First-principles data

Mg3O2S (space group Pmm2) was studied in r2SCAN+rVV10, where its magnetic moment per atom equals 0.00 μB/atom.
Mg4Mn3Ga3 (space group Pmma) was studied in DFT-r2SCAN, where its V/N equals 17.6 A^3/atom.
Within r2SCAN+U+rVV10, BiFe3O6 (space group Pbcm) is found to have a maximum local moment m_max of 3.94 μB, a μ_0M_s of 0.00 T and a lowest energy among non-FM spin configurations, referenced to FM of -147 meV per magnetic atom.
Fe₃O₆Sc (space group Cm) was studied in r2SCAN+U, where its maximum local moment m_max equals 3.93 μB, its μ_0M_s equals 0.00 T and its lowest energy among non-FM spin configurations, referenced to FM equals -188 meV per magnetic atom.
HfK₂O₃ (space group Pnma) was studied in DFT-r2SCAN, where its crystal density equals 4.79 g/cm³ and its cohesive energy (E_coh) equals 5.49 eV atom⁻¹.
The (001) facet of α-niobium oxyphosphate was studied in DFT-r2SCAN, where its surface energy equals 0.40 J/m².
Within r2SCAN+DMFT at 600 K with a fixed double counting, La2FeGa6 (space group Fm-3m) (double counting: fixed, bands: r2scan, kelvin: 600) is found to have a relative DMFT spectral weight of the magnetic ions at the poorer gap edge (taken as 0 for no gap or a gap set by a wide band) of 0.00 %.
Within r2SCAN+rVV10, CoLa₂S₅Ti (space group Pnma) is found to have a calculated band gap of 0.37 eV.
Within r2SCAN+rVV10, In2SiS5 (space group P-1) is found to have a crystal density of 4.01 g/cm³, a signed distance to the hull of all other phases (positive above) of 56 meV per atom and a cohesive energy (E_coh) of 3.90 eV atom⁻¹.
Within r2SCAN+rVV10, In₂Te₅V₂ (space group P6₃/mmc) is found to have a maximum local moment m_max of 2.53 μB, a μ_0M_s of 0.00 T and a lowest energy among non-FM spin configurations, referenced to FM of -83 meV per magnetic atom.
Fe2SBr2 (space group Cmc21) was studied in r2SCAN+rVV10, where its formation energy per atom equals -0.61 eV atom⁻¹.
Within DFT-r2SCAN, CrIrSi₂ (space group P2₁/m) is found to have a formation energy per atom of -0.41 eV atom⁻¹.
Li3Co3Ga4 (space group P-3) was studied in DFT-r2SCAN, where its formation energy per atom equals -0.17 eV atom⁻¹.
Ti4O7 (space group P1) was studied in r2SCAN+U, where its B0 equals 187 GPa.
Within DFT-r2SCAN, BaHfSnTe₅ (space group P1̄) is found to have a calculated band gap of 0.90 eV.
Within DFT-r2SCAN, BaCu₂S₃Sr (space group P2₁2₁2₁) is found to have a crystal density of 4.70 g/cm³, a signed distance to the hull of all other phases (positive above) of 40 meV per atom and a cohesive energy (E_coh) of 4.40 eV atom⁻¹.
ordered GeSe₀.₈S₀.₂ (space group C2/m) was studied in HSE06+D3, where its V/N equals 22.2 A^3/atom.
AsCaNa (space group P4/nmm) was studied in DFT-HSE06, where its calculated smallest direct band-gap energy Eg,dir equals 1.55 eV.
Within DFT-HSE06, CoKO₂ (space group I4̄2d) is found to have a maximum local moment m_max of 2.84 μB, a μ_0M_s of 0.00 T and a lowest energy among non-FM spin configurations, referenced to FM of -285 meV per magnetic atom.
Within r2SCAN+rVV10, Cu2HgSe2 (space group P21/c) is found to have a V/N of 20.8 A^3/atom.
ZnSc2S4 (space group Fd-3m) was studied in r2SCAN, quasi-harmonic to first order, where its direction-averaged linear expansion coefficient αL(300 K) computed with the r2SCAN functional equals 8.5 ppm/K, its average linear thermal expansion coefficient from 300 to 1000 K calculated with r2SCAN equals 9.3 ppm/K, its Grüneisen γ (300 K, r²SCAN) equals 1.14 and its (∂P/∂T)_V at 300 K (r2SCAN) equals 2.06 MPa/K.
HfSi₂Zn (space group C2/m) was studied in DFT-r2SCAN, where its V/N equals 15.8 A^3/atom.
Sc2Mn5 (space group P-1) was studied in DFT-r2SCAN, where its crystal density equals 5.23 g/cm³, its signed distance to the hull of all other phases (positive above) equals 41 meV per atom, its cohesive energy (E_coh) equals 3.54 eV atom⁻¹ and its DOS at EF equals 0.84 per eV per atom.
Within DFT-r2SCAN, AsC₄Ta₂TiV₂ (space group P6₃/mmc) is found to have a modulus of rigidity of 181.3 GPa and a Young's modulus of 438 GPa.